r²SCAN gives triclinic RbV$_{7}$O$_{16}$ in P1 (remark: the magnetic order is undecided) a net magnetic moment of 0.00 μB per atom.

r2SCAN+U gives the point defect O$_{\mathrm{i}}$ in monoclinic Ca$_{8}$Mg$_{5}$Fe$_{2}$Si$_{16}$O$_{48}$ in C2 a binding energy of one added O atom of -1.16 eV, a volume that one added O atom takes up of 4.0 Å³, a change of the cell's net moment with one O atom added of 0.00 μB and a size of the change of volume on adding one O atom of 4.0 Å³.

r2SCAN+rVV10 gives monoclinic Hf$_{10}$Ta$_{2}$Be$_{4}$HgSi$_{8}$Te$_{4}$ in C2/m a formation energy of -0.73 eV per atom.

r²SCAN gives orthorhombic Al$_{2}$N$_{3}$H$_{3}$ in Cmc2$_{1}$ a formation energy of -0.95 eV per atom.